DFT results

According to PET-OMat-S (machine-learned potential), Ta5Sn2C3 (space group R-3m) (remark: without LO-TO splitting) has a highest optical phonon frequency at Γ of 637 cm⁻¹.

At the HSE06+D3(BJ) level, C6H4ClNO2 (space group P1, no. 1) (external pressure of 4 GPa) shows a lowest optical-branch frequency at the BZ center (negative for an imaginary mode) of 85.54 cm⁻¹.

At the r2SCAN meta-GGA level, NiB4 (space group R-3m, no. 166) (under biaxial strain of -1.6% in the (0001) plane) shows a volume per atom of 7 Å^3/atom.

At the vdW-DF-C09 level, Sn4Pd (space group Ccce, no. 68) (uniaxial strain ε = +3% along [100]) shows an electronic DOS in a window of about ±0.2 eV centered on the Fermi energy of 0.396 states/eV per atom and a uniaxial tensile stress (negative in compression) of 1.946 GPa.

At the DFT (PBEsol) level, PtCuF6 (space group P-1, no. 2) shows a bulk modulus K of 37 GPa.

According to r2SCAN meta-GGA, VAu (space group P4/mmm) has a volume per atom of 16 Å^3/atom.

According to DFT (PBEsol), Mn3Pt (space group P-4m2) has an electronic DOS in a window of about ±0.4 eV centered on the Fermi energy of 1.083 states/eV per atom and a maximum atom-resolved spin moment of 2.582 Bohr magnetons. Experiment gives Mn3Pt (Cu3Au type, Pm-3m) an ordered moment of 3 μB (for Mn, 77 K, atomically ordered).

At the mBEEF level, Co5Al4 (space group I4/mmm) (-4.5% biaxial strain in the (001) plane) shows a magnetic moment per atom of 0.6 μB per atom.